Simulation summary

FeTiO3F [Cc]
functional: r2SCAN+U
heat of formation: -2.69 eV atom⁻¹

Rh2Sn6Ge [P-3m1]
functional: r2SCAN
heat of formation: -0.19 eV atom⁻¹

magnesium tin nitride (MgSnN2) [R-3m, no. 166]
functional: the relaxation of a second structure type (r2SCAN)
DFT energy gap change ΔEg (initial phase → chalcopyrite): -0.98 eV
volumetric change ΔV/V upon conversion to the chalcopyrite-type phase: 24.5 %

TiO2 [P42/nmc]
functional: r2SCAN
ρ: 2.92 g/cm^3
decomposition energy (negative if stable): 158 meV per atom
crystal binding energy relative to isolated atoms: 6.62 eV atom⁻¹
experiment: TiO2 (phase not stated): cohesive energy 6.59 eV per atom (total bonding energy per mole of formula units); TiO2 (tetragonal 4/mmm): density 4250 kg/m³ (single crystal)